## H-terminated Si0.5Ge0.5(100)-(2×1) (one H per dimer atom) after addition of 1.6 HF per nm², recoil ejection of H from the surface, kick along the outward normal to the H atom, which has 1 H-Ge bond to the surface and is outermost, 1.22 nm² cell at 0 K, one trajectory after a recoil of 3.326 eV
r2SCAN molecular dynamics results
maximum restoring force F_max on H: 2.66 eV/Å
outward normal displacement of H at peak force: 0.53 Å
θ_exit (from the surface normal, as the H comes clear): 27 degrees
lateral translational energy of H upon detachment from the surface: 0.04 eV
slab kinetic energy as the H atom clears the surface: 0.02 eV
maximum substrate atom displacement at the moment of H escape: 0.03 Å